{"compound": "H-transfer step from adsorbed CH₃N(CH₃)CH(O)CHN(CH₃)CH₃ to the Co(0001) surface, CH₃N(CH₃)CH(O)CHN(CH₃)CH₃* → CH₃N(CH₂)CHCH(O)N(CH₃)CH₃* + H*", "method": "RPBE//rev-vdW-DF2", "Ea from the adsorbed reactant [eV]": 0.95}
{"compound": "interstitial H in amorphous In-Ga-Sn-Zn oxide (In:Ga:Sn:Zn = 2:1:1:2)", "system": "145-atom sample no. 1", "method": "HSE06 (relaxed in HSE06)", "remark": "a learned potential made the glass; not checked against measurements; the RPA puts such levels lower in energy", "(+1/-1) transition level below the conduction band minimum (most stable site for each charge state, hydride only for charge -1) [eV]": -1.18, "depth of the thermodynamic transition level ε(+1/-1) below the CBM, using the most stable site for each charge [eV]": -0.84}
{"compound": "SiH₂I₂ adsorbed on GaN(0001) with OH on 3/4 of the top Ga atoms and H₂O on the remaining 1/4", "system": "undissociated, 0.95 molecules/nm²", "method": "HSE06-D3//r2SCAN+rVV10", "remark": "not checked against measurements; the slab has an unscreened polarization field; the surface is metastable, as it has a lower form; at best metastable, as a reacted form is lower in r2SCAN+rVV10; a bond of the surface opens", "Ead (negative values indicate attraction to the surface) [eV]": -1.06}
{"compound": "H₂O(aq) + Al(OH)₂(NHAlF₂(H₂O))(H₂O)(aq) → Al(OH)₂(NH₂)(H₂O)(aq) + AlF₂(OH)(H₂O)(aq)", "system": "1 M in pure H2O, no dissociation, no explicit solvent waters", "method": "ωB97M-V/SMD//B3LYP-D4", "remark": "checked against only a few measurements", "ΔG_rxn at 25 °C [kJ mol⁻¹]": -31.4, "electronic energy change of the reaction [kJ mol⁻¹]": -9.1}
{"compound": "amorphous In-Ga oxide (In:Ga = 2:1)", "system": "In atom (bonded to 5 O at 2.08 to 2.29 Å), defect-free, quenched sample 7", "method": "LAK on r2SCAN geometries", "remark": "such values missed their lab check, which had only other elements; a learned potential made the glass", "¹¹⁵In NQCC (C_Q) [MHz]": 247}
{"compound": "amorphous InGaZnO₄ with 6.9 OH/nm²", "system": "band of the bend of OH bonded to two Zn (the lower in wavenumber of 2 such; one mode per cell) at the reacting site before the step O-H* + O-SiH2(NHtBu)* → (O)2SiH2* + tBuNH2 (earlier: SiH2(NHtBu)2 binds at O-H and loses NHtBu as tBuNH2), cell area 1.2 nm²", "method": "r2SCAN+rVV10", "remark": "not checked against measurements; one small patch, and a learned potential made the glass; less sure, as it couples to atoms that were held", "surface-normal component of the infrared intensity per cell [km/mol]": 0.1}
{"compound": "indium gallium oxide (amorphous, 1 In per 5 Ga)", "system": "Ga atom (with a share of the trapped electrons; neighbours O at 1.89, 1.89 and 1.91 Å; nearest metal In at 2.58 Å; 3.81 Å from the defect) at an O vacancy holding one H (charge -1; as H on metal; the missing O was bonded to 3 Ga; nearest metals Ga at 1.7 Å, Ga at 1.8 Å, Ga at 2.2 Å, In at 3.2 Å and Ga at 3.4 Å)", "method": "r2SCAN", "remark": "a learned potential made the glass; metals trap two of the electrons, and in HSE06 such forms are almost never as stable as charge +1", "excess s-electron population in the atomic sphere over that of the same atom in the absence of the defect": 0.08}
{"compound": "Si-O bond breaking by acid hydrolysis (H₃O⁺, aqueous) in the Si(OH)₃-OSi(OH)₂F cluster model of SiO₂", "system": "3 additional explicit waters, etchant concentration 1 mol/L, associative mechanism, alternative to the lowest-energy path located", "method": "LC-ωPBE-D3(BJ)/SMD//B3LYP-D4", "remark": "this method missed its lab check; probably too high, as the hydronium must stay beside the bond", "ΔG‡(25 °C, largest rise from reactants or any earlier minimum) [kJ mol⁻¹]": 105.0}
{"compound": "monoclinic zirconia", "system": "Ru_Zr center, charge 0, spin 1, about C1 symmetry, nucleus: Zr with 7 O at 2.05 to 2.26 Å, 3.17 Å from the atom with the most spin", "method": "HSE06", "remark": "hardly checked against measurements for such a metal; the isotropic part is numerically unsure by about 3 MHz; the isotropic part lacks core polarization", "isotropic component of the ⁹¹Zr hyperfine tensor [MHz]": -10.6}
{"compound": "O vacancy in amorphous Ga–Zn–O with a cation ratio Ga:Zn of 1:1", "system": "structure 1, 162 atoms per cell", "method": "HSE06 + transition-state theory with r2SCAN prefactors", "remark": "a learned potential made the glass; not checked against measurements", "log10 of the diffusion pre-exponential factor D0 in cm²/s, charge state +2, 100 to 400 °C": -0.5}
{"compound": "hydrogenated amorphous carbon (a-C:H) with 36% H", "method": "DD-PBE0 on r2SCAN+rVV10 cells", "remark": "the glass is a bond-switching model", "theoretical band gap including tail states [eV]": 4.03}
{"compound": "gaseous Sn(O2CH)2", "system": "name: bis(formato)tin", "method": "binary-encounter-Bethe (BEB) theory on Hartree-Fock orbitals with an ωB97M-V threshold", "remark": "this method missed its lab check", "maximum total EI cross section [Å²]": 11.8}
{"compound": "CHNHC on Co/Si-terminated CoSi₂(110)", "method": "rev-vdW-DF2", "shortest C–Co bond length between adsorbate and surface [angstrom]": 1.84, "shortest C–Si bond length between adsorbate and surface [angstrom]": 1.88, "longest carbon-nitrogen bond length in the adsorbate [angstrom]": 1.46, "N-H bond length of the adsorbed species [angstrom]": 1.03, "C-H bond length of the adsorbed species [angstrom]": 1.10}
{"compound": "V_Ge near the SiO₂/Si₀.₅Ge₀.₅(001) interface with Si₀.₅Ge₀.₅ coherently strained to Si", "system": "4.9 Å deep on the Si₀.₅Ge₀.₅ side of interface 2, site with 2 Ge and 2 Si bonds, EF = E_VBM(Si₀.₅Ge₀.₅), μ from Ge", "method": "r2SCAN", "remark": "one site in one model; a nearby site is lower; a lower state of another sort isn't counted; the defect moves or rebonds away from this site; not checked against measurements", "E^f (q = -2) [eV]": 3.49}
{"compound": "indium zinc oxide (amorphous, 1 In per 1 Zn)", "system": "In atom (bonded to 6 O; 3.80 Å from the defect) at an O vacancy (charge 0; the missing O was bonded to 2 In and 2 Zn; nearest metals In at 1.7 Å, In at 2.0 Å, Zn at 2.1 Å, Zn at 2.5 Å and In at 3.6 Å)", "method": "LAK on r2SCAN geometries", "remark": "such values missed their lab check, which had only other elements; a learned potential made the glass", "¹¹⁵In NQCC (C_Q) [MHz]": -188}
{"compound": "gallium zinc oxide (amorphous, 1 Ga per 5 Zn)", "system": "O atom (bonded to 1 Ga and 3 Zn; 3.53 Å from the defect) at interstitial H (charge +1; as a hydroxyl; nearest metals Zn at 2.3 Å, Zn at 2.3 Å, Zn at 2.5 Å, Zn at 2.6 Å and Zn at 2.6 Å)", "method": "LAK on r2SCAN geometries", "remark": "such values missed their lab check; a learned potential made the glass", "nuclear quadrupole coupling constant C_Q of ¹⁷O [MHz]": 3.27}
{"compound": "gaseous AlH(CH3CH2O)(CH3)", "method": "ωB97X-D3(BJ)", "permanent electric dipole moment (μ) [D]": 0.28}
{"compound": "amorphous In-Ga-Zn oxide (In:Ga:Zn = 2:3:1)", "system": "O atom (bonded to 1 In, 1 Ga and 1 Zn; 3.74 Å from the defect) at interstitial H (charge +1; as a hydroxyl; nearest metals Zn at 2.3 Å, Zn at 2.4 Å, Ga at 2.4 Å, Ga at 2.5 Å and In at 3.0 Å)", "method": "HSE06 on r2SCAN geometries", "remark": "such values missed their lab check; a learned potential made the glass", "nuclear quadrupole coupling constant C_Q of ¹⁷O [MHz]": 5.57}
{"compound": "ferroelectric LiTaO3", "space_group": "R3c", "system": "Ba on Ta's site, in the growth that favours it most, with chemical potentials relative to the elements of -5.92 eV for Ba and -8.51 eV for Ta", "method": "r2SCAN with HSE06 band edges", "remark": "not converged with the cell's size; not checked against measurements", "E_form at the VBM (q = +3) [eV]": 2.53, "E_form at the VBM (q = +2) [eV]": 4.13, "E_form at the VBM (q = +1) [eV]": 5.57, "E_form at the VBM (q = 0) [eV]": 7.26, "E_form at the VBM (q = -1) [eV]": 8.71, "E_form at the VBM (q = -3) [eV]": 12.94}
{"compound": "oxygen interstitial near the interface between orthorhombic Hf₀.₅Zr₀.₅O₂(100) and amorphous SiO₂", "system": "1.2 Å into amorphous SiO₂ from interface 1, bonded to 1 O + 1 Si at charge +2 and to 1 Hf + 1 Si at charge -2", "method": "HSE06", "remark": "one site in one model", "spin-only total magnetic moment of the supercell, charge state -2 [μ_B]": 0.00, "nearest-neighbour distance of the O atom (O–Si), q = -2 [angstrom]": 1.601, "Q(O) from IAO analysis, charge state -2 [e]": -0.85}
{"compound": "hydroxylated α-cristobalite SiO₂(101) (single silanols, 4.9 OH/nm²)", "system": "V atom (in C9H22O4V; bonded to 4 O, and to O of the surface) of the adsorbed product of the step O-H* + VO(OiPr)3 → O-V(OH)(OiPr)3*, areal coverage of 0.61 per square nanometer", "method": "r2SCAN+rVV10", "remark": "the product may have lower forms", "shortest V-O bond distance [angstrom]": 1.74, "maximum V–O bond length [angstrom]": 1.90, "V–O(surf) bond length [angstrom]": 1.85, "vertical distance above the highest heavy atom of the adsorbate-free surface [angstrom]": 1.4}
{"compound": "amorphous Si₃N₄ surface with F and NH densities of 4.3 and 4.3 nm⁻², respectively", "system": "C atom (bonded to H, N and C; one of 2 alike) of intact adsorbed pyridine, areal coverage of 0.86 per square nanometer", "method": "PBEsol ΔSCF on r2SCAN+rVV10 geometries", "remark": "its lab check passed, but had no case like this; one small patch, and a learned potential made the glass; the surface is metastable, as it has a lower form; less sure, as electrons probably drifted into a level that the hole pulls down", "C 1s binding energy (referenced to the vacuum level of the adsorbate-free surface, calibrated to one measured line) [eV]": 291.76}
{"compound": "C (carbon)", "space_group": "Fd3̄m", "system": "Pd_C center, charge 0, spin 1, about C3v symmetry, nucleus: C with 4 C at 1.52 to 1.55 Å, 3.93 Å from the atom with the most spin, mean of 6 alike", "method": "PBEsol on HSE06 geometries", "A_iso(¹³C) [MHz]": 17.8, "axial component b of the carbon-13 hyperfine tensor (A∥ = a + 2b) [MHz]": 1.87, "spin density integrated over the atom's Voronoi cell [electrons]": 0.031}
{"compound": "antipolar orthorhombic Pbca HfO₂ with a scandium cation fraction of 12.5% and a compensating oxygen-vacancy concentration of 3.12% of O sites", "system": "lattice-matched to the polar phase's (111) plane under +2% biaxial strain, own minimum-energy orientation, cation disorder from a single Hf₂₈Sc₄O₆₂ SQS", "method": "r2SCAN", "remark": "not checked against measurements", "shortest pseudocubic lattice parameter [angstrom]": 5.086, "intermediate axis length of the pseudocubic unit cell [angstrom]": 5.097, "longest pseudocubic axis [angstrom]": 5.260}
{"compound": "reaction Rh(EtCp)(CO)2(g) + 2 CH3OH(g) → Rh(s) + EtCpH(g) + 1/20 cyclo[C(CHCH3)CHCHCHCH](g) + 2 CO2(g) + 33/20 CH4(g)", "system": "EtCpH: 1-ethylcyclopentadiene", "method": "r2SCAN+rVV10//rev-vdW-DF2", "remark": "this method missed its lab check, putting depositions too far uphill", "electronic reaction energy ΔEr [eV]": -2.11, "reaction Gibbs energy at 200 °C with all gaseous species at partial pressures of 1 bar [eV]": -3.07, "reaction Gibbs energy at 300 °C with all gaseous species at partial pressures of 1 bar [eV]": -3.24, "reaction Gibbs energy at 400 °C with all gaseous species at partial pressures of 1 bar [eV]": -3.41}
{"compound": "first TS of aqueous In-O scission in InCl₂(H₂O)-OIn(OH)₂(H₂O) (In₂O₃ cluster model) by H₂O₂, its O-O bond preserved", "system": "3 further explicit waters, etchant at 1 mol/L, a path on which the metal first binds the new group; at this point: In-O forms", "method": "ωB97M-V/SMD//B3LYP-D4", "WBI(In–O_leaving)": 0.37, "partial charge on the central In from IAO population analysis [e]": 1.31, "IAO charge on the leaving O [e]": -0.90, "bond order (Wiberg) of the nascent In–O bond": 0.08}
{"compound": "Hf (hafnium)", "space_group": "P6₃/mmc", "system": "Nb_Hf center", "method": "r2SCAN", "remark": "not checked against measurements", "E_sol(Nb) vs. bulk Nb [eV]": 0.59}
{"compound": "the reaction Ru(chd)(CO)3* → Ru(CO)3* + chd* on Ru(10-15) precovered with 5.9 CO per nm²", "system": "1.69 nm² cell, chd: 1,3-cyclohexadiene", "method": "optB88-vdW//rev-vdW-DF2", "remark": "the same calculation in rev-vdW-DF2 missed its lab check on clean surfaces' barriers; the barrier may be far too high, as the path may not begin at the reactant's lowest pose; the clean surface was searched harder than the layer; it binds differently on the clean surface; DFT didn't follow the whole path; the clean surface's value is doubtful", "transition-state destabilization relative to the clean surface, both energies referenced to the gas (positive = less stable) [eV]": 0.68}
{"compound": "Pt_Zr in a-ZrB₂", "system": "average over sites", "method": "r2SCAN", "remark": "not checked against measurements; a learned potential made the glass; some hops end in hardly any well; sites were chosen for an easy hop of the host's atom", "energy barrier for hopping into an adjacent Zr vacancy [eV]": 1.14}
{"compound": "gallium zinc oxide (amorphous, 5 Ga per 1 Zn)", "system": "O atom (of a hydroxyl; neighbours Ga at 1.88 Å (which has 4 O), Ga at 1.91 Å (5 O); H at 0.997 Å; 1.0 Å from the defect) at interstitial H (charge +1; as a hydroxyl; nearest metals Ga at 2.5 Å, Ga at 2.6 Å, Ga at 2.6 Å, Ga at 2.7 Å and Ga at 3.3 Å)", "method": "HSE06 on r2SCAN geometries", "remark": "such values missed their lab check; a learned potential made the glass; includes a lasting rearrangement of the glass", "nuclear quadrupole coupling constant C_Q of ¹⁷O [MHz]": 6.66, "quadrupole asymmetry parameter η": 0.49}
{"compound": "gaseous As(vinyl)", "system": "name: vinylarsenic", "method": "binary-encounter-Bethe (BEB) theory on G0W0 levels//ωB97X-D3(BJ)", "remark": "not checked against measurements", "electron energy at the ionization cross section maximum [eV]": 62}
{"compound": "the reaction Al(CH3)3* → Al(CH3)2* + CH3* on Al/Rh-terminated RhAl(110) precovered with 11.9 F per nm²", "system": "1.01 nm² cell", "method": "r2SCAN+rVV10//rev-vdW-DF2", "remark": "the same calculation in rev-vdW-DF2 missed its lab check on clean surfaces' barriers; the layer has a lower arrangement that the search missed; the saddle has no imaginary mode on a rigid slab; the surface itself rearranges; counts from the reactant's rearranged layer; may include a further rebuilding of the surface", "TS energy vs. gas-phase reactant [eV]": -2.23}